Ta5Nb4Pd2 in C2/m by r2SCAN => energy of formation -0.11 eV per atom
Ca₄PdAg in #15 by r2SCAN => energy of formation -0.36 eV per atom
C₂₀H₁₂N₄S₂Se₂ in #14 by r2SCAN+rVV10 => energy of formation 0.10 eV per atom
RbNp₂Br₁₁ in #72 by r2SCAN+U => energy of formation -1.33 eV per atom
Sc₄SnGeN in #63 by r2SCAN => energy of formation -1.17 eV per atom
Sc₂Pd₂In in #71 by r2SCAN => energy of formation -0.79 eV per atom
ZrNiCd in #63 by r2SCAN => energy of formation -0.37 eV per atom
CuMgMn3O8 in Cm by r2SCAN+U => energy of formation -1.83 eV per atom